First-principles data

RhPt3 (P4/mmm), (110) surface, t_film = 3.9 Å
functional: PBEsol
surface energy: 2.33 J/m²

NaPd3Ge2 (Imma), Co(Pd) center (site 2 of 2), 1 out of 18
functional: PBEsol
substitution energy: 1.08 eV

WAl5 (P6_322), La(W) center, 25% La-doped
functional: TASK
electronic density of states near the Fermi level (within about 0.4 eV): 0.247 states/eV per atom

Zr5NbFe3Zn3 (Cmm2)
functional: SevenNet-0 (machine-learned potential)
enthalpy of formation: -0.22 eV per atom

MgY2Rh4P3 (C222), Sb(P) center (8-fold site), 1 out of 9
functional: r2SCAN-L
remark: doubtful: it includes the strain energy of another functional's geometry
substitution energy: 0.32 eV

V4MoIr5 (P4/mmm), (110) surface, 7.7 Å film
functional: MS-B86bl
workfunction: 4.76 eV

NaH3N2C2O3 (P2_1/m), F(O) center (site 1 of 3), 1 out of 12
functional: PBEsol
substitution energy: 0.10 eV

TiAu4 (C2/m)
functional: optB88-vdW
electronic density of states near the Fermi level (within about 0.4 eV): 0.770 states/eV per atom

hexagonal La2O3 (P-3m1)
functional: HISS
remark: doubtful
hole conductivity effective mass (directional harmonic mean): 1.581 m0

ScMoC2, film, in (11-20) orientation,, ~8 Å thick, indexed on the ordered crystal's axes, outermost Sc replaced by Lu
functional: HISS
calculated band gap: 0.00 eV

HfSe (I4_1md), (100) surface, t_film = 10.6 Å
functional: r2SCAN+rVV10
ionization energy: 4.22 eV

LaCuIrGe2 (I-4m2), (100) surface, t_film = 6.3 Å
functional: r2SCAN+SOC
workfunction: 3.63 eV

Ru2IrCo (P-6m2), (11-20) surface, t_film = 4.0 Å
functional: r2SCAN
workfunction: 4.56 eV

ScGeSb3Te7 (P3m1), V(Te)^× center (site 7 of 7), 36-atom host supercell
functional: rVV10
remark: doubtful
net μ_spin per cell: 0.206 μB
highest spin magnetic moment among all atomic sites: 0.030 μB

GdOCl (P4/nmm), (100) surface, t_film = 5.8 Å
functional: r2SCAN
ionization energy: 5.76 eV

CaTaNbRu3 (I4/mmm)
functional: PBEsol
enthalpy of formation: -0.21 eV per atom

SmCoSb2 (P4/nmm)
functional: PBEsol
unit cell dimension a: 4.279 Å
unit-cell edge length c: 9.768 Å
ρ: 8.409 g/cm3
average nearest-neighbor distance ⟨dNN⟩: 2.812 Å
minimum interatomic distance: 2.512 Å

Nb2Mo3 (R-3m), V(Mo)^× center (next to 2 Mo and 6 Nb), niobium-rich, 35 atoms/cell
functional: HSE06
remark: doubtful: it includes the strain energy of another functional's geometry
formation enthalpy: 3.52 eV

Sr2La4Sn3O2 (I4/mmm), (101) surface, 14.5 Å film
functional: HISS+SOC
remark: doubtful: it includes the strain energy of another functional's geometry
surface energy: 0.76 J/m²

LaCu6Si2 (P4/mmm), Sb substituting for Si, 12.5% Sb
functional: r2SCAN
electronic density of states near the Fermi level (within about 0.4 eV): 0.354 states/eV per atom

ZrVI6 (P-31m), Te(I) center, 1 out of 18
functional: rVV10
remark: not the ground state
net μ_spin per cell: 8 μB
highest spin magnetic moment among all atomic sites: 2.506 μB

K2AgCuTe2 (P-6m2), Hg(Ag) center, 1 out of 4
functional: r2SCAN
unit cell dimension a: 4.701 Å
unit-cell edge length c: 9.745 Å
mean distance between the dopant and its 3 nearest neighbours: 2.832 Å
change in cell volume per atom: 2.102 %

In7GaSe7S (Pm), V(In)^× center (site 5 of 7), 32-atom cell, μi = μi(pure element)
functional: PET-MAD-S 1.6+D3(BJ) (machine-learned potential)
formation enthalpy: 2.60 eV

Ba3SiS3O2 (Cmm2)
functional: r2SCAN
remark: doubtful
hole conductivity effective mass (directional harmonic mean): 0.691 m0

La3Al2Sn2 (Immm), (010) surface, t_film = 9.1 Å
functional: HSE06
calculated band gap: 0.00 eV

CdHgS2 (R-3m), (10-10) surface, t_film = 4.7 Å
functional: PBEsol+D3(BJ)
remark: doubtful: it includes the strain energy of another functional's geometry
surface energy: 0.71 J/m²

Sc2CoSi2 (C2/m), neutral Sc vacancy (6-fold site), 30-atom cell
functional: r2SCAN+rVV10
electronic density of states near the Fermi level (within about 0.4 eV): 0.572 states/eV per atom

BaAu2GaSi (P4/nmm), (100) surface, t_film = 9.1 Å
functional: r2SCAN+SOC
remark: doubtful: it includes the strain energy of another functional's geometry
surface energy: 0.80 J/m²

Y2PtSi (Amm2), (010) surface, t_film = 9.9 Å
functional: r2SCAN
calculated band gap: 0.00 eV

Y3Cu (P4/mmm), (110) surface, t_film = 4.9 Å
functional: LDA
electronic density of states near the Fermi level (within about 0.2 eV): 1.615 states/eV per atom

CdSn3O4 (P2_1/m)
functional: rVV10
calculated largest energy gap near the Fermi level: 0.321 eV
calculated E_LUMO − E_HOMO: 0.321 eV

Y8Ru (P-62m), V(Y)^× center (11-fold site), 27-atom host supercell
functional: PBEsol
electronic density of states near the Fermi level (within about 0.4 eV): 1.296 states/eV per atom